Computed values

Formula  Space group  Theory  Remark  Compression modulus [GPa]
triclinic VCsSSe₂  P1̄, triclinic  MACE-MPA-0 (machine-learned potential)  -  12
trigonal CoP₂O₆  P3̄1m, trigonal  PBEsol  not the ground state  202
orthorhombic Sn₂YLa  Amm2, orthorhombic  PBEsol  -  66
Mg2Al2Se3Te2  P-3m1  PET-OMAD-S+D3(BJ) (machine-learned potential)  -  41
orthorhombic BiLa₂Sb₂  Immm, orthorhombic  PBEsol  -  60
tetragonal PtNbSi  P4/nmm, tetragonal  PBEsol  -  229
CaHgZn2Te4  I-4  PBEsol  -  40
monoclinic Nb₂Sr₂O₇  C2/m, monoclinic  PET-OMAD-S (machine-learned potential)  -  82
rhombohedral Al₂PAs  R3m, rhombohedral  PBEsol  -  79
cubic In₂Zr₆N  Fm3̄m, cubic  PBEsol  -  123
cubic ZnRhRuV  F4̄3m, cubic  MACE-MPA-0 (machine-learned potential)  -  220
rhombohedral BiRbTe₂  R3̄m, rhombohedral  PET-OMat-S (machine-learned potential)  -  24
rhombohedral Ga₂Se₂Te  R3̄m, rhombohedral  LDA  -  43
monoclinic Ga₂CuS₃Br  Cm, monoclinic  PET-MAD-S 1.6 (machine-learned potential)  -  46
tetragonal CoIrW₂  I4/mmm, tetragonal  PBEsol  -  334
cubic PbRhMnTi  F4̄3m, cubic  PET-OMat-S (machine-learned potential)  -  168
orthorhombic Mg₄CdSSe₄  Imm2, orthorhombic  PBEsol  -  50
trigonal Cd₃BeMg₂Te₆  P3m1, trigonal  PBEsol  -  41
tetragonal VNbLa₂O₈  I4̄m2, tetragonal  PBEsol  -  117
trigonal CaBa₂S₃  P3̄m1, trigonal  r2SCAN  -  49
orthorhombic Au₅Ru  Cmmm, orthorhombic  PBEsol  -  178
tetragonal GaAgAu₅  P4/mmm, tetragonal  PBEsol  -  140
trigonal CaSrNCl  P3̄m1, trigonal  LDA  -  67
As2S2Se  R-3m  rVV10  -  43
tetragonal GaInRbCsO₄  I4̄, tetragonal  MACE-MPA-0 (machine-learned potential)  -  51
Cs2CaTe2  Ibam  PET-OMAD-S (machine-learned potential)  -  13
tetragonal NaKS  P4/nmm, tetragonal  PBEsol  -  24
tetragonal Ga₂In₅As₇  I4̄m2, tetragonal  PET-OMAD-S (machine-learned potential)  -  54
VFePt2  P4/mmm  PBEsol  doubtful  235
tetragonal CrTi₂Mg  P4/mmm, tetragonal  SevenNet-0 (machine-learned potential)  -  116
tetragonal MgBaAsBr  P4/nmm, tetragonal  PBEsol  -  34
CsGeO6I  P312  PBEsol  -  57